Simulation summary

1. InGa5Al2As8 (C2): DFT (PBEsol) ΔE_f -0.3 eV atom⁻¹
2. Pt4NiAl2Co3 (Amm2): hybrid DFT (HSE06) ΔE_f -0.8 eV atom⁻¹